{"compound": "Bi1 F6 Fr2", "space_group": "P-3m1, no. 164", "system": "(10-10) surface, slab thickness = 11.4 Å", "method": "r²SCAN", "average nearest-neighbor distance [Å]": 2.349, "extent of the slab's atomic coordinates along the surface normal [Å]": 9.206, "minimum nearest-neighbour distance [Å]": 2.109}
{"compound": "Bi2 Hf1 Mg1 Pt2", "space_group": "I-42d, no. 122", "system": "(110) surface, slab thickness = 4.6 Å", "method": "GGA-PBEsol", "average nearest-neighbor distance [Å]": 2.634, "extent of the slab's atomic coordinates along the surface normal [Å]": 3.232, "minimum nearest-neighbour distance [Å]": 2.507}
{"compound": "ScInAl2N4", "space_group": "P3m1", "system": "(11-20) surface, 8.3 Å film", "method": "r²SCAN", "average nearest-neighbor distance [Å]": 1.907, "extent of the slab's atomic coordinates along the surface normal [Å]": 7.031, "minimum nearest-neighbour distance [Å]": 1.791}
{"compound": "Pd2 Sn1 Y1", "space_group": "P6_3/mmc, no. 194", "system": "(10-10) surface, slab thickness = 3.9 Å", "method": "r²SCAN", "average nearest-neighbor distance [Å]": 2.683, "extent of the slab's atomic coordinates along the surface normal [Å]": 2.554, "minimum nearest-neighbour distance [Å]": 2.665}
{"compound": "Co4 Ni1 Pd2", "space_group": "R3m, no. 160", "system": "(11-20) surface, slab thickness = 3.9 Å", "method": "GGA-PBEsol", "average nearest-neighbor distance [Å]": 2.346, "extent of the slab's atomic coordinates along the surface normal [Å]": 2.787, "minimum nearest-neighbour distance [Å]": 2.177}
{"compound": "Fe1 Pt5", "space_group": "P-62m, no. 189", "system": "(10-10) surface, slab thickness = 4.1 Å", "method": "r²SCAN", "average nearest-neighbor distance [Å]": 2.607, "extent of the slab's atomic coordinates along the surface normal [Å]": 2.578, "minimum nearest-neighbour distance [Å]": 2.573}
{"compound": "Ba3 N1 Sn1", "space_group": "P6_3/mmc, no. 194", "system": "(11-20) surface, slab thickness = 15.1 Å", "method": "r²SCAN", "average nearest-neighbor distance [Å]": 2.859, "extent of the slab's atomic coordinates along the surface normal [Å]": 14.86, "minimum nearest-neighbour distance [Å]": 2.533}
{"compound": "half-Heusler HfRuSb", "system": "(110) surface, slab thickness = 8.8 Å", "method": "r²SCAN", "average nearest-neighbor distance [Å]": 2.610, "extent of the slab's atomic coordinates along the surface normal [Å]": 6.745, "minimum nearest-neighbour distance [Å]": 2.556}